[harmonic transition-state theory on rev-vdW-DF2] reaction Ru(dmpd)2* → Ru(CH3C(CH)CHC(CH2)CH3)(dmpd)* + H* on Ru(0001) precovered with 10.1 H per nm², 1.59 nm² cell, dmpd: 2,4-dimethylpentadienyl (remark: this method missed its lab check on clean surfaces' barriers; the barrier may be too high, as the path starts above the reactants' lowest state; the search may have missed a lower arrangement of the layer; only an estimate, as no saddle converged; may be too fast, as any rise to the separated fragments isn't counted): log10 of the forward rate constant in s⁻¹ (200 °C) = 9.4, log10 of the forward rate constant in s⁻¹ (300 °C) = 9.9, log10 of the forward rate constant in s⁻¹ (400 °C) = 10.3
[harmonic transition-state theory on r2SCAN+rVV10//rev-vdW-DF2] H atom transfer from adsorbed CH2CCHCCH to the Al-terminated RuAl(100) surface, leaving CHCCHCCH* (remark: the same calculation in rev-vdW-DF2 missed its lab check on barriers): log10 of the forward rate constant in s⁻¹ (200 °C) = 1.5, log10 of the forward rate constant in s⁻¹ (300 °C) = 3.5, log10 of the forward rate constant in s⁻¹ (400 °C) = 4.9, log10 of the backward rate constant in s⁻¹ (300 °C, per site at unit coverages) = 5.2, log10 of the reaction probability per collision from the gas (300 °C) = 0.0
[harmonic transition-state theory on optB88-vdW//rev-vdW-DF2] *CH2C(O)O → *CH2CO + *O over Cu(111) (remark: the same calculation in rev-vdW-DF2 missed its lab check on barriers): log10 of the forward rate constant in s⁻¹ (200 °C) = 4.6, log10 of the forward rate constant in s⁻¹ (300 °C) = 6.4, log10 of the forward rate constant in s⁻¹ (400 °C) = 7.5, log10 of the backward rate constant in s⁻¹ (300 °C, per site at unit coverages) = 12.9
[harmonic transition-state theory on RPBE//rev-vdW-DF2] *CH2CH(CH)O → *CH2CH(C)O + *H over Rh(211): log10 of the forward rate constant in s⁻¹ (200 °C) = 9.7, log10 of the forward rate constant in s⁻¹ (300 °C) = 10.4, log10 of the forward rate constant in s⁻¹ (400 °C) = 10.9, log10 of the backward rate constant in s⁻¹ (300 °C, per site at unit coverages) = 3.5
[harmonic transition-state theory on rev-vdW-DF2] MoF* + H* → Mo* + HF* step on the Si-terminated (110) facet of Mo5Si3 (remark: this method missed its lab check on barriers; the saddle is only one stage's, and another may be higher; DFT didn't follow the whole path; the saddle is mainly another motion than the bond's breaking): log10 of the forward rate constant in s⁻¹ (200 °C, per site at unit coverages) = -11.1, log10 of the forward rate constant in s⁻¹ (300 °C, per site at unit coverages) = -6.5, log10 of the forward rate constant in s⁻¹ (400 °C, per site at unit coverages) = -3.3, log10 of the backward rate constant in s⁻¹ (300 °C, per site at unit coverages) = 12.8
[harmonic transition-state theory on r2SCAN+rVV10//rev-vdW-DF2] CCC* → C2* + C* on Ir(211) (remark: the same calculation in rev-vdW-DF2 missed its lab check on barriers; the barrier may be too low, as DFT didn't follow the whole path): log10 of the forward rate constant in s⁻¹ (200 °C) = -0.4, log10 of the forward rate constant in s⁻¹ (300 °C) = 1.9, log10 of the forward rate constant in s⁻¹ (400 °C) = 3.6, log10 of the backward rate constant in s⁻¹ (300 °C, per site at unit coverages) = -6.0
[harmonic transition-state theory on r2SCAN+rVV10//rev-vdW-DF2] splitting of CCCHCHCHCC* into co-products CHCHCC* and CHCC* on the (110) face of molybdenum (remark: the same calculation in rev-vdW-DF2 missed its lab check on barriers): log10 of the forward rate constant in s⁻¹ (200 °C) = 1.8, log10 of the forward rate constant in s⁻¹ (300 °C) = 3.8, log10 of the forward rate constant in s⁻¹ (400 °C) = 5.2, log10 of the backward rate constant in s⁻¹ (300 °C, per site at unit coverages) = 0.4
[harmonic transition-state theory on optB88-vdW//rev-vdW-DF2] reaction AlH3(N(CH3)3)* → AlH2(N(CH3)3)* + H* on Al-terminated θ-CuAl2(001) precovered with 8.2 Cl per nm², lateral cell area: 1.46 nm² (remark: the same calculation in rev-vdW-DF2 missed its lab check on clean surfaces' barriers; the surface itself rearranges; the saddle has no imaginary mode on a rigid slab; the layer rearranges into a higher form than its reference, and a lower one may exist; may be too fast, as any rise to the separated fragments isn't counted): log10 of the forward rate constant in s⁻¹ (200 °C) = 7.3, log10 of the forward rate constant in s⁻¹ (300 °C) = 8.3, log10 of the forward rate constant in s⁻¹ (400 °C) = 9.1
[harmonic transition-state theory on r2SCAN+rVV10//rev-vdW-DF2] splitting of CH3OH* into CH3* and OH* on the Mo3Si(110) surface with silicon as the outermost layer (remark: the same calculation in rev-vdW-DF2 missed its lab check on barriers): log10 of the forward rate constant in s⁻¹ (200 °C) = -2.4, log10 of the forward rate constant in s⁻¹ (300 °C) = 0.4, log10 of the forward rate constant in s⁻¹ (400 °C) = 2.3, log10 of the backward rate constant in s⁻¹ (300 °C, per site at unit coverages) = -11.1, log10 of the reaction probability per collision from the gas (300 °C) = -9.2
[harmonic transition-state theory on RPBE//rev-vdW-DF2] the reaction Ti(C6H6)* → Ti* + C6H6* on Si-terminated C49-TiSi2(021) (axes a < c < b) (remark: only an estimate, as no saddle converged): log10 of the forward rate constant in s⁻¹ (200 °C) = -4.2, log10 of the forward rate constant in s⁻¹ (300 °C) = -1.1, log10 of the forward rate constant in s⁻¹ (400 °C) = 1.2, log10 of the backward rate constant in s⁻¹ (300 °C, per site at unit coverages) = 8.9
[harmonic transition-state theory on r2SCAN+rVV10//rev-vdW-DF2] AlH(N(CH3)3)* → AlH* + N(CH3)3* on Al/Rh-terminated RhAl(110) (remark: the same calculation in rev-vdW-DF2 missed its lab check on barriers; further bonds break past the saddle): log10 of the forward rate constant in s⁻¹ (200 °C) = -0.4, log10 of the forward rate constant in s⁻¹ (300 °C) = 2.2, log10 of the forward rate constant in s⁻¹ (400 °C) = 4.0, log10 of the backward rate constant in s⁻¹ (300 °C, per site at unit coverages) = 6.1
[harmonic transition-state theory on RPBE//rev-vdW-DF2] CNH* → CN* + H* on Si-terminated TiSi(210) (b < c < a): log10 of the forward rate constant in s⁻¹ (200 °C) = 5.8, log10 of the forward rate constant in s⁻¹ (300 °C) = 7.3, log10 of the forward rate constant in s⁻¹ (400 °C) = 8.3, log10 of the backward rate constant in s⁻¹ (300 °C, per site at unit coverages) = 6.5
[harmonic transition-state theory on optB88-vdW//rev-vdW-DF2] splitting of Al(C2H5)2F* into Al(C2H5)F* and C2H5* on the Al3Ta(110) surface with aluminum as the outermost layer (remark: the same calculation in rev-vdW-DF2 missed its lab check on barriers): log10 of the forward rate constant in s⁻¹ (200 °C) = 11.6, log10 of the forward rate constant in s⁻¹ (300 °C) = 12.1, log10 of the forward rate constant in s⁻¹ (400 °C) = 12.4, log10 of the backward rate constant in s⁻¹ (300 °C, per site at unit coverages) = 13.1, log10 of the reaction probability per collision from the gas (300 °C) = 0.0
[harmonic transition-state theory on RPBE//rev-vdW-DF2] *SiI3CH2CHCH2 → *SiI2CH2CHCH2 + *I on the Co/Si-terminated CoSi(100) facet: log10 of the forward rate constant in s⁻¹ (200 °C) = 9.9, log10 of the forward rate constant in s⁻¹ (300 °C) = 10.3, log10 of the forward rate constant in s⁻¹ (400 °C) = 10.7, log10 of the reaction probability per collision from the gas (300 °C) = -5.3
[harmonic transition-state theory on rev-vdW-DF2] the reaction CH3C(C)CH2* → CH3C(C)CH* + H* on W(110) (remark: this method missed its lab check on barriers): log10 of the forward rate constant in s⁻¹ (200 °C) = 10.4, log10 of the forward rate constant in s⁻¹ (300 °C) = 10.9, log10 of the forward rate constant in s⁻¹ (400 °C) = 11.3, log10 of the backward rate constant in s⁻¹ (300 °C, per site at unit coverages) = 4.5
[harmonic transition-state theory on RPBE//rev-vdW-DF2] the reaction CH3N(CH2)CCH2* → CH2CN(CH2)CH2* + H* on Si-terminated NiSi2(111) (remark: the barrier may be too low, as DFT didn't follow the whole path): log10 of the forward rate constant in s⁻¹ (200 °C) = 2.7, log10 of the forward rate constant in s⁻¹ (300 °C) = 4.4, log10 of the forward rate constant in s⁻¹ (400 °C) = 5.6, log10 of the backward rate constant in s⁻¹ (300 °C, per site at unit coverages) = 4.2